Simulation summary

Compound & Space group & Case & Method & Remark & Result \\
\hline
surface reaction NHN_ads → N$_2$_ads + H_ads on single-crystal Mo(111) & - & - & rev-vdW-DF2 & this method missed its lab check & E$_a$ from the adsorbed reactant 0.81 eV \\
reaction of [WO(O$_2$)$_2$(H$_2$O)$_2$] with H$_2$O$_2$ in water to give [WO(HO$_2$)(H$_2$O$_2$)(O$_2$)(OH)] and H$_2$O & - & ligand, in any protonation state: peroxide & ωB97M-V/SMD//B3LYP-D4 with 12 explicit outer waters plus a DLPNO-CCSD(T) correction found without them & not checked against measurements, and ωB97M-V/SMD's mean absolute error on binding constants is 1.8 log units & log K$_{eq}$ at 25 °C -5.5 \\
reaction IrClBr(g) + e⁻ → IrCl⁺(g) + Br(g) + 2e⁻ & - & - & B2GP-PLYP-D3(BJ)//ωB97X-D3(BJ) & not checked against measurements; includes a large, rough spin-orbit shift & thermochemical threshold at 0 K 12.51 eV \\
polar orthorhombic (Pca21) Hf0.5Zr0.5O2 & - & (011) film at -2% biaxial strain, one quasi-random Hf16Zr16O64 cell & r2SCAN+rVV10 & not checked against measurements & mean static dielectric constant at fixed strain 21.9; clamped out-of-plane dielectric constant of the film (static) 23.7; orientationally averaged ε$_∞$ 4.91; ε$_{aa}$(0) at fixed strain, a being the long axis 18.8; ε$_b$ at fixed strain (static) 23.9; static relative permittivity ε$_r$ along the polar c-axis at constant strain 23.0 \\
InGaZnO$_4$:Hf (R3m, 25% substitution on the Zn site, [Hf] = 3.1×10²¹ cm⁻³) & - & Ga and Zn on separate crystal planes, periodically arranged neutral dopants, cell fixed to the undoped r2SCAN one, spin-orbit interaction omitted & TASK on r2SCAN geometries & not checked against measurements & zone-folding-corrected Fermi velocity ratio v$_F$(doped)/v$_F$(undoped band) 0.99; Bloch spectral weight of the unfolded band at the Fermi level E$_F$ 92 %; relative Hf weight in the band's Fermi-surface states 2.6 %; projection of the pristine host band onto the atom the dopant replaces, at the Fermi surface 1.9 % \\
otherwise H-covered Si(111) & - & reaction SiH2Cl2(g) → SiH2Cl* + Cl* (dissociative adsorption) at two neighbouring top atoms (bare Si and bare Si), 1.15 nm² cell & transition-state theory on r2SCAN+rVV10 & this method missed its lab check on barriers & log₁₀ of the rate of crossing the barrier from the gas, per free site, in s⁻¹, at p = 1 Torr and T = 400 °C 2.4; log₁₀ of the rate of crossing the barrier from the gas, per free site, in s⁻¹, at p = 1 Torr and T = 600 °C 2.2; log₁₀ of the rate of crossing the barrier from the gas, per free site, in s⁻¹, at p = 1 Torr and T = 800 °C 2.2; log₁₀ of the rate of crossing the barrier from the gas, per free site, in s⁻¹, at p = 1 Torr and T = 1000 °C 2.2; log₁₀ of the first-order rate constant for reaction from the adsorbed state, in s⁻¹, at 400 °C 10.9; log₁₀ of the first-order rate constant for reaction from the adsorbed state, in s⁻¹, at 600 °C 11.1 \\
the aqueous cleavage of the Ge-Ge bond of GeH(SiH3)2-GeH3 (a cluster model of SiGe) by HF2⁻ & - & 3 further explicit waters, etchant at 1 mol/L, direct path with no adduct & ωB97M-V/SMD//B3LYP-D4 & this method missed its lab check; no saddle was found, so a constrained structure stands in for it; a structure keeps a stray imaginary mode & ΔG$_{TS2}$ (Ge-O bond forming + H transfer, T = 25 °C, relative to the free reactants) 155.6 kJ mol⁻¹ \\
polycrystalline fcc Au interconnect with a 1 nm non-conducting liner & - & AR = 2 (depth/width), T = 295 K, fully diffuse walls (p = 0), grain size equal to line width & r2SCAN + a Boltzmann-Landauer line model & not checked against measurements; some of the line model's inputs missed their lab checks; the comparison may favor copper; the functionals differ widely on the bulk resistivity; the grain boundaries' resistance may not be converged; the grain boundaries' resistance may depend on the cell & line resistance relative to a Cu line with a 1 nm liner, 10 nm wide trench 1.36; line resistance relative to a Cu line with a 1 nm liner, 20 nm wide trench 1.41; line resistance relative to a Cu line with a 1 nm liner, 50 nm wide trench 1.51 \\
orthorhombic molybdenum dibromide (MoBr$_2$) & Cmce, No. 64 & - & RPBE//rev-vdW-DF2 & not checked against measurements & E$_{form}$ (from solid Mo and Br₂ gas) -0.67 eV/atom \\
polar o-phase (Pca21) HfO$_2$ (001) film with 6 layers of metal ions and vacuum on both sides & - & polar c axis, 1 NH$_3$ adsorbed on each surface per 26 Å² cell, surfaces labeled by the as-cut polarization & PBEsol on r2SCAN+rVV10 geometries & not checked against measurements & bulk energy of the parent phase with respect to monoclinic P21/c bulk 60.0 meV per cation \\
removal of OH from gaseous InF(OH) to leave InF & - & - & B2GP-PLYP-D3(BJ)//ωB97X-D3(BJ) & not checked against measurements & dissociation energy at 0 K 1.43 eV \\
Ge (Fd-3m) with Ga on 3.12% of the Ge sites (1.4×10²¹ cm⁻³) & - & periodic array of neutral dopants, at the undoped r2SCAN lattice, no spin-orbit coupling, conduction band edge taken at L & TASK on r2SCAN geometries & the same calculation in HSE06 missed its lab check; the band edge that is followed isn't the host's outermost in this method & calculated host band gap change from the same number of free holes alone (jellium countercharge, no dopant atoms) 0.017 eV \\
amorphous In-Ga-Zn oxide (In:Ga:Zn = 1:2:1) & - & O atom (neighbours Ga at 1.94 Å (which has 5 O), Zn at 2.05 Å (4 O), Zn at 2.15 Å (4 O), In at 2.34 Å (6 O); 2.47 Å from the defect) at interstitial H (charge 0; as H on metal; nearest metals Zn at 1.7 Å, Ga at 2.5 Å, Ga at 2.8 Å, Ga at 2.9 Å and In at 2.9 Å) & DFT (r2SCAN) & a learned potential made the glass; this form is never the stable one in HSE06 & one-third of the trace of the ¹⁷O hyperfine tensor -30.0 MHz; ¹⁷O hyperfine tensor eigenvalue closest to zero -10.4 MHz; intermediate-magnitude principal value of the ¹⁷O hyperfine tensor -10.6 MHz; oxygen-17 principal hyperfine parameter A of largest magnitude -69.0 MHz \\
monoclinic O$_3$V & C2/m, No. 12 & - & rev-vdW-DF2 & has imaginary modes; open d shells are described poorly without a U; only collinear orders in a small cell were searched & total magnetic moment per formula unit 0.49 μB; maximum local magnetic moment 0.96 μB \\
bare Ru(0001) surface & - & H2 adsorbed on a full inhibitor layer of 3-hexyne (bound by hexyne → C6H9* + ½ H2; 3.2 per nm²), A = 1.57 nm² per cell & rev-vdW-DF2//r2SCAN+rVV10 & r2SCAN+rVV10 missed its lab check on layers' densities and losses & E$_{ads}$ of the molecule (negative = bound) -0.06 eV \\
initially bare GaN(10-10), after adsorbing 4.1 HF per nm² & - & removal of one surface atom as NH3(g), 0.99 nm² cell & RPBE//r2SCAN+rVV10 & not checked against measurements; an upper bound & removal energy at the easiest site found, with any ligands taken from the surface 4.96 eV \\
gaseous Hf(OMe)3(SMe) & - & name: (methanethiolato)trimethoxohafnium & ωB97X-D3(BJ) & - & Hirshfeld charge q(Hf) 0.77 e; minimum q$_{Hirshfeld}$ among the OMe ligands -0.20 e; most positive Hirshfeld fragment charge of a methoxo (OCH₃) ligand -0.19 e; Hirshfeld charge on the methanethiolato ligand -0.17 e \\
P63mc 4H-SiC with 6.25% Sb occupancy of the Si sublattice (3.0×10²¹ cm⁻³) & - & periodic neutral impurity centers of 3m symmetry, pseudo-cubic site with a first shell of 4 C, pristine r2SCAN lattice vectors, non-SOC calculation & TASK on r2SCAN geometries & not checked against measurements; another form is close in energy, and other methods may prefer it & ΔE of the lowest split CBM level (doped minus undoped) -0.309 eV; unfolded spectral weight of the lowest component of the split conduction band minimum 84 %; energy of the second-lowest split conduction-band-edge level in the doped crystal relative to the undoped edge 0.039 eV; Bloch spectral weight of the next-to-lowest level of the split CB edge 7 % \\
gaseous ZrCpCl3 & - & name: trichloro(cyclopentadienyl)zirconium & binary-encounter-Bethe (BEB) theory on Hartree-Fock orbitals with an ωB97M-V threshold & not checked against measurements; Hartree-Fock's electronic state may differ from DFT's & Maxwellian-averaged ionization rate coefficient at an electron temperature of 2 eV 4.6e-16 m³/s; Maxwellian-averaged ionization rate coefficient at an electron temperature of 3 eV 4.1e-15 m³/s; Maxwellian-averaged ionization rate coefficient at an electron temperature of 5 eV 2.8e-14 m³/s; Maxwellian-averaged ionization rate coefficient at an electron temperature of 10 eV 1.5e-13 m³/s \\
a single Ti adatom on Ta(110) & - & unreacted with the surface & r2SCAN+rVV10 & this method missed its lab check & −E$_{ads}$, relative to the free atom (positive for stable adsorption) 4.61 eV \\
cubic nickel disilicide (NiSi$_2$) & Fm$\bar{3}$m, No. 225 & suspended (111)-oriented film, 0.62 nm in thickness,, conduction along [10$\bar{1}$] at 300 K, slab of 6 atomic layers cleaved to leave Si 0.78 Å above the underlying Ni plane on each face, ordered array of 8 F adatoms per nm² on the upper face & DFT (r2SCAN) & not checked against measurements & width-normalized ballistic conductance 5.62 G₀/nm; Sharvin conductance per unit cross section G$_{Sh}$/A 0.700 ×10¹⁵ S/m²; per-area ballistic conductance ratio (G/A)/(G/A)_bulk 1.27; electrical conductivity normalized to the bulk value for the same constant relaxation time 1.30 \\
an O vacancy holding one H in amorphous In-Ga-Zn oxide (In:Ga:Zn = 3:1:2) & - & charge +1, with H bonded to In at 1.85 Å, In at 1.99 Å, and 2.75 Å from the nearest O & DFT (r2SCAN) & a learned potential made the glass; this method's wavenumbers just missed their lab check & highest harmonic wavenumber of H 1508 cm-1; QTAIM charge of H -0.47 e \\
amorphous In-Ga oxide (In:Ga = 1:2) & - & O atom (bonded to 1 In and 2 Ga; to 1 In and 3 Ga without the defect; 3.58 Å from the defect) at interstitial H (charge +1; as a hydroxyl; nearest metals Ga at 2.5 Å, Ga at 2.6 Å, In at 2.7 Å, Ga at 2.7 Å and In at 2.9 Å) & DFT (r2SCAN) & not checked against measurements; a learned potential made the glass; includes a lasting rearrangement of the glass; without the cell's charged background, about 0.2 eV higher per unit of positive charge; with the core hole its sign may differ & initial-state ΔBE(O 1s) vs. the O mean in the defect-free film -0.20 eV; defect-induced initial-state shift in the O 1s binding energy of the same atom 0.04 eV \\
V_OH defect (one H inside an O vacancy) in a-In-Ga-Zn-O with In:Ga:Zn = 2:1:1 & - & - & hybrid DFT (HSE06) & a learned potential made the glass; not checked against measurements & inter-site standard deviation of the lowest single-step barrier, metal-bound H to hydroxyl, charge +1 0.29 eV; standard deviation of the minimum single-jump activation energy across sites (H hopping among metals, charge +1) 0.56 eV \\